Calculated properties

Compound & Symmetry & Functional & Result \\
\hline
HfZrPd2Au2In2 & P-4m2, tetragonal & DFT (r2SCAN) & 5d orbital population per Hf atom (occupied states) 3.0; centre of gravity of the occupied Hf 5d states with respect to the Fermi energy -2.95 eV; 4d orbital population per Zr atom (occupied states) 3.0; centre of gravity of the occupied Zr 4d states with respect to the Fermi energy -2.59 eV; 4d orbital population per Pd atom (occupied states) 9.3; centre of gravity of the occupied Pd 4d states with respect to the Fermi energy -3.29 eV \\
KSc(SeO3)2 & P63mc & DFT (r2SCAN) & density of states effective mass for electrons 3.2 m_e; N_c at 300 K 1.4e+20 cm^-3; splitting between the lowest and second-lowest conduction bands 0.00 eV; m_h* 2.9 m_e; hole density-of-states effective mass 4.1 m_e; valence-band effective DOS at 300 K 2.1e+20 cm^-3 \\
PbIn2ThBr8 (lead indium thorium bromide) & P2/m, monoclinic & r²SCAN+rVV10 & average Bader charge of Pb 1.22 e; average Bader charge of In 0.76 e; average Bader charge of Th 2.44 e; average Bader charge of Br -0.65 e \\
LiTlIrF6 (lithium thallium iridium fluoride) & C2/c, monoclinic & hybrid DFT (HSE06) & calculated bandgap 2.07 eV \\
intermetallic Sc2RhZn3 & R-3m, rhombohedral & DFT (r2SCAN) & cell volume per atom 16.2 Å³ per atom \\
Ca4Au3Ge (calcium gold germanide) & I4/mmm, tetragonal & DFT (r2SCAN) & electronic density of states at the Fermi level N(E_F) 0.43 per eV per atom \\
LiAc2PtO6 (lithium actinium platinum oxide) & P2_1/c, monoclinic & DFT (r2SCAN) & d_NN(Pt–O) 1.97 Å; d_NN(Li–O) 2.05 Å; d_NN(Ac–O) 2.55 Å \\
C14H13IN2O3 & P-1 & r²SCAN+rVV10 shifted to the HSE06 gap & refractive index n (λ → ∞) 1.91; optical permittivity ε_opt 3.64; n(589 nm) 2.03; long-wavelength refractive-index anisotropy 0.498; 589 nm birefringence 0.705; direct-transition absorption onset at α = 1 × 10⁴ cm⁻¹ 3.12 eV \\
intermetallic BaNiGa & P2_13, cubic & DFT (r2SCAN) & Drude plasma frequency 2.86 eV; Fermi velocity v_F (rms) 3.35 ×10⁵ m/s; interconnect figure of merit ρλ 21.5 ×10⁻¹⁶ Ω m² \\
Zr6TiSb2 (zirconium titanium antimonide) & P-62m, hexagonal & DFT (r2SCAN) & L* 78; redness (a*) 5; b* (CIELAB color) 7; metric chroma C*_ab 9 \\
Ba3ZnPu2O9 (barium zinc plutonium oxide) & P-3m1, trigonal & r²SCAN shifted to the HSE06 gap & direct-transition absorption onset at α = 1 × 10⁴ cm⁻¹ 2.96 eV; calculated onset energy in excess of the band gap E_g 0.03 eV; direct-transition absorption onset at α = 10 × 10⁴ cm⁻¹ 3.91 eV; linear absorption coefficient (direct transitions, 589 nm) 0.00 per μm; ideal solar cell efficiency for a 0.5 μm thick absorber with direct absorption only 4.1 % \\
intermetallic Pt7Al2Sn & I4/mmm, tetragonal & DFT (r2SCAN) & Drude plasma frequency 3.79 eV; Fermi velocity v_F (rms) 5.10 ×10⁵ m/s; interconnect figure of merit ρλ 19.7 ×10⁻¹⁶ Ω m²; lowest free-carrier plasma energy 3.16 eV; maximum plasma frequency 4.07 eV; product of bulk resistivity and mean free path (ρ_0λ) along the optimal axis 17.6 ×10⁻¹⁶ Ω m² \\
intermetallic La3Mg3Ni2 & C2/m, monoclinic & DFT (r2SCAN) & Im ε_inter at ħω = 3 eV 10; Im ε_inter at ħω = 5 eV 5.1 \\
ullmannite-type BiIrTe & - & DFT (r2SCAN) & average electron effective mass 0.30 m_e \\
LiGa(NH2)4 & P2_1/c, monoclinic & r²SCAN+rVV10 & size of the Ga NMR quadrupolar coupling C_Q 5.37 MHz; highest NQR transition frequency for Ga 2.79 MHz \\
C21H14N2O2 & P-1, triclinic & r²SCAN+rVV10 shifted to the HSE06 gap & refractive index n (λ → ∞) 2.11; optical permittivity ε_opt 4.47; n(589 nm) 2.14; long-wavelength refractive-index anisotropy 0.781; 589 nm birefringence 1.065; direct-transition absorption onset at α = 1 × 10⁴ cm⁻¹ 1.88 eV \\
K3CeNp2S6 (potassium cerium neptunium sulfide) & C2/m, monoclinic & r²SCAN+rVV10 & magnitude of m_s(Ce) with SOC 1.04 Bohr magnetons; magnitude of m_s(Np) with SOC 3.49 Bohr magnetons; total spin magnetic moment with spin-orbit coupling 8.74 μB per formula unit \\
Na2Ag2NpTe4 (sodium silver neptunium telluride) & C2/m, monoclinic & r²SCAN+rVV10 & E_hull 20 meV per atom; cohesive energy per atom 3.43 eV atom⁻¹; crystallographic density D_x 6.54 g/cm3; spin-orbit-corrected formation energy per atom -0.801 eV atom⁻¹ \\
EuGdH4 (europium gadolinium hydride) & P4/mmm, tetragonal & DFT (r2SCAN) & mean Bader atomic volume of europium 20.3 Å^3; mean Bader atomic volume of gadolinium 18.8 Å^3; mean Bader atomic volume of hydrogen 10.3 Å^3 \\
V2CSb & P6_3/mmc, hexagonal & DFT (r2SCAN) & Fermi-level DOS projected onto V 3d orbitals (per eV per V atom) 0.69; Fermi-level DOS projected onto C 2p orbitals (per eV per C atom) 0.051; Fermi-level DOS projected onto Sb 5s orbitals (per eV per Sb atom) 0.018; Fermi-level DOS projected onto Sb 5p orbitals (per eV per Sb atom) 0.22 \\
ScFeGa & C2/m & DFT (r2SCAN) & local magnetic moment on Sc -0.33 Bohr magnetons; local magnetic moment on Fe 2.52 Bohr magnetons; local magnetic moment on Ga -0.04 Bohr magnetons \\
intermetallic La2AuZn3Al4 & P-4m2, tetragonal & DFT (r2SCAN) & 3d orbital population per Zn atom (occupied states) 9.9; centre of gravity of the occupied Zn 3d states with respect to the Fermi energy -7.55 eV; 3p orbital population per Al atom (occupied states) 2.6; centre of gravity of the occupied Al 3p states with respect to the Fermi energy -2.72 eV \\
LaPdSi2 & Cmcm & DFT (r2SCAN) & size of the Pd NMR quadrupolar coupling C_Q 39.2 MHz; highest NQR transition frequency for Pd 11.0 MHz \\
OsIBr3 & Cc, monoclinic & r²SCAN+rVV10 & d_NN(Os–Br) 2.41 Å; d_NN(Os–I) 2.57 Å \\
Pb2CrTaO6 (lead chromium tantalum oxide) & Fm-3m, cubic & r²SCAN+U shifted to the HSE06 gap & direct-transition absorption onset at α = 10 × 10⁴ cm⁻¹ 4.47 eV; linear absorption coefficient (direct transitions, 589 nm) 0.00 per μm; ideal solar cell efficiency for a 0.5 μm thick absorber with direct absorption only 0.0 % \\
PdAuZn6 & P4/mmm & DFT (r2SCAN) & bulk modulus B_0 125 GPa \\
Fr2LiAmBr6 (francium lithium americium bromide) & Fm-3m, cubic & r²SCAN+rVV10 & local magnetic moment on Am 5.83 Bohr magnetons \\
intermetallic VNi4Cu3 & I4/mmm, tetragonal & DFT (r2SCAN) & formation energy from the elements -0.04 eV atom⁻¹ \\
Ca3Ag2 & Immm & DFT (r2SCAN) & electric field gradient V_zz at Ag 3.73 ×10²¹ V/m²; asymmetry parameter of the electric field gradient at Ag 0.53 \\
TlHg2UCl6 & Fm-3m & r²SCAN+U shifted to the HSE06 gap & linear absorption coefficient (direct transitions, 589 nm) 1.4 per μm; ideal solar cell efficiency for a 0.5 μm thick absorber with direct absorption only 14.0 % \\
CaAu2SnSe4 & I222 & r²SCAN+rVV10 & mean Bader atomic volume of calcium 15.7 Å^3; mean Bader atomic volume of gold 28.0 Å^3; mean Bader atomic volume of tin 19.8 Å^3; mean Bader atomic volume of selenium 31.3 Å^3 \\
ordered Ta0.5Nb0.5Fe2 & F-43m, cubic & DFT (r2SCAN) & mean Bader atomic volume of tantalum 15.6 Å^3; mean Bader atomic volume of niobium 14.7 Å^3; mean Bader atomic volume of iron 12.7 Å^3 \\